Calculated properties

At the LAK with a full core hole on r2SCAN geometries level, the O atom (of those within 4 Å) whose 1s level changes most at an O vacancy (charge +2) in amorphous InGaZnO<sub>4</sub> generated with a cooling rate of 3 K/ps (remark: such values missed their lab check; a learned potential made the glass; some sites aren't minima in HSE06; some sites include a lasting rearrangement of the glass) shows a highest O K-edge XAS centroid among 38 sites (528–548 eV window, 1 eV broadening, aligned to the experimental peak of ZnO) of 539.07 eV, a 1σ scatter in the centre of gravity of the oxygen K-edge absorption among 38 sites of 0.30 eV, a site-averaged O K-edge NEXAFS centroid for the 4 atoms with a first coordination shell of 2 In and 2 Ga (528–548 eV window, 1 eV broadening, calibrated to the experimental peak position of ZnO) of 538.72 eV, an O K-edge XAS centroid (528–548 eV, 1 eV broadening, calibrated to the measured ZnO peak, averaged over the 5 O sites bonded to 2 In, 1 Ga and 1 Zn) of 538.34 eV, a center of gravity of the O K-edge absorption from 528 to 548 eV (mean of the 3 sites coordinated to 3 In, 1 eV broadening, energy scale calibrated to the measured ZnO peak) of 538.02 eV and an O K-edge XAS centroid (528–548 eV, 1 eV broadening, calibrated to the measured ZnO peak, averaged over the 3 O sites bonded to 1 In, 2 Ga and 1 Zn) of 538.58 eV.

According to LAK with a full core hole on r2SCAN geometries, the O atom (of those within 4 Å) whose 1s level changes most at an O vacancy (charge +2) in amorphous multicomponent oxide with In, Ga and Zn cations in a mole ratio of 1:3:2 (remark: such values missed their lab check; a learned potential made the glass; some sites include a lasting rearrangement of the glass) has a highest O K-edge XAS centroid among 33 sites (528–548 eV window, 1 eV broadening, aligned to the experimental peak of ZnO) of 539.06 eV, a 1σ scatter in the centre of gravity of the oxygen K-edge absorption among 33 sites of 0.24 eV, a site-averaged O K-edge NEXAFS centroid for the 5 atoms with a first coordination shell of 1 In and 2 Ga (528–548 eV window, 1 eV broadening, calibrated to the experimental peak position of ZnO) of 538.49 eV and an O K-edge XAS centroid (528–548 eV, 1 eV broadening, calibrated to the measured ZnO peak, averaged over the 6 O sites bonded to 1 In, 2 Ga and 1 Zn) of 538.50 eV.